Formula	Space group	Theory	Electron effective mass m* [m₀]
CsLa<sub>2</sub>O<sub>4</sub>Rb	P-6m2	WC	0.64
Al<sub>4</sub>N<sub>3</sub>P	Cm	TASK	0.33